According to PBE0-D3(BJ)//ωB97X-D3(BJ), gaseous VO(OiPr)3 (name: triisopropoxooxovanadium) (remark: not checked against measurements) has a vertical ionization energy of 9.12 eV, an adiabatic ionization energy of 8.88 eV, a vertical electron affinity of 0.33 eV, an adiabatic electron affinity of 1.45 eV and an anion vertical detachment energy of 2.47 eV.

At the CCSD(T)//ωB97X-D3(BJ) level, gaseous MoO2 (name: molybdenum dioxide) (remark: not checked against measurements) shows a vertical ionization energy of 8.55 eV, a vertical electron affinity of 1.73 eV, an adiabatic electron affinity of 2.07 eV and an anion vertical detachment energy of 2.27 eV.

At the ωB97M-V//ωB97X-D3(BJ) level, gaseous AlCl2(NEt2) (name: dichloro(diethylamido)aluminium) shows a vertical ionization energy of 8.64 eV.

According to r²SCAN-D4//ωB97X-D3(BJ), gaseous Co(C2Me2)(CO)(NO) (name: (2-butyne)(carbonyl)(nitrosyl)cobalt) (remark: not checked against measurements) has a vertical ionization energy of 7.44 eV and an adiabatic ionization energy of 7.68 eV.

According to r²SCAN-D4//ωB97X-D3(BJ), gaseous InH(NEtMe) (name: (ethylmethylamido)hydridoindium) (remark: not checked against measurements) has a vertical ionization energy of 7.46 eV, an adiabatic ionization energy of 6.30 eV, a vertical electron affinity of 0.99 eV, an adiabatic electron affinity of 1.57 eV and an anion vertical detachment energy of 1.84 eV.

According to B2GP-PLYP-D3(BJ)//ωB97X-D3(BJ), gaseous Sb(OH) (name: hydroxoantimony) (remark: not checked against measurements) has a vertical ionization energy of 8.00 eV, an adiabatic ionization energy of 7.92 eV, a vertical electron affinity of 0.89 eV, an adiabatic electron affinity of 1.00 eV and an anion vertical detachment energy of 1.05 eV.

At the ωB97M-V//ωB97X-D3(BJ) level, gaseous CHF2OCH3 (name: difluoromethyl methyl ether) shows a vertical ionization energy of 11.72 eV and an adiabatic ionization energy of 10.95 eV.

According to ωB97M-V//ωB97X-D3(BJ), gaseous Si(allyl)F3 (name: (allyl)trifluorosilane) (remark: not checked against measurements) has a vertical ionization energy of 10.02 eV and an adiabatic ionization energy of 9.47 eV.

At the B2GP-PLYP-D3(BJ)//ωB97X-D3(BJ) level, gaseous ZrCp2 (name: bis(cyclopentadienyl)zirconium) (remark: not checked against measurements) shows a vertical ionization energy of 5.27 eV, an adiabatic ionization energy of 5.19 eV, a vertical electron affinity of 0.27 eV, an adiabatic electron affinity of 0.37 eV and an anion vertical detachment energy of 0.31 eV.

At the CCSD(T)//ωB97X-D3(BJ) level, gaseous PH2(OiPr) (name: isopropoxyphosphine) (remark: not checked against measurements) shows a vertical ionization energy of 9.77 eV and an adiabatic ionization energy of 8.63 eV.

According to ωB97M-V//ωB97X-D3(BJ), gaseous Si(SiH3)F3 (name: trifluoro(silyl)silane) has a vertical ionization energy of 11.80 eV and an adiabatic ionization energy of 10.60 eV.

According to ωB97M-V//ωB97X-D3(BJ), gaseous RuF(OH) (name: fluoro(hydroxo)ruthenium) (remark: not checked against measurements) has a vertical ionization energy of 9.77 eV, a vertical electron affinity of 1.64 eV, an adiabatic electron affinity of 1.78 eV and an anion vertical detachment energy of 1.89 eV.

At the PBE0-D3(BJ)//ωB97X-D3(BJ) level, gaseous LaCp3 (name: tris(cyclopentadienyl)lanthanum) (remark: not checked against measurements) shows a vertical ionization energy of 7.24 eV, an adiabatic ionization energy of 7.20 eV, a vertical electron affinity of 0.31 eV, an adiabatic electron affinity of 0.49 eV and an anion vertical detachment energy of 0.43 eV.

At the ωB97M-V//ωB97X-D3(BJ) level, gaseous BCl(AsH3) (name: (arsine)chloroboron) (remark: not checked against measurements; the neutral has a lower form) shows a vertical ionization energy of 9.21 eV, an adiabatic ionization energy of 7.39 eV and an adiabatic electron affinity (the anion is rearranged) of 3.03 eV.

According to CCSD(T)//ωB97X-D3(BJ), gaseous SiH3(NSi2H6) (name: trisilylamine (TSA)) (remark: not checked against measurements) has a vertical ionization energy of 9.86 eV and an adiabatic ionization energy of 9.24 eV.

At the PBE0-D3(BJ)//ωB97X-D3(BJ) level, gaseous Al(MeCp)Me2 (name: dimethyl(methylcyclopentadienyl)aluminium) (remark: not checked against measurements) shows a vertical ionization energy of 7.69 eV and an adiabatic ionization energy of 7.52 eV.